[r2SCAN+rVV10] TiCrN2 (#123), -2.4% (110) biaxial strain: magnetic moment = 0.62 Bohr magnetons per atom
[DFT (PBE)] La2YAl3O9 (#65), +3.6% (001) biaxial strain: calculated direct band gap = 3.039 eV
[PW91] Li2CdSiTe4 (I-4), +6.75% shear strain between [100] and [001]: hole effective mass (harmonic mean over directions) = 0.407 m_0
[DFT (r2SCAN)] rhombohedral LaAlO3 (R-3c), +1% biaxial strain in the (0001) plane: effective mass of electrons = 0.80 m_0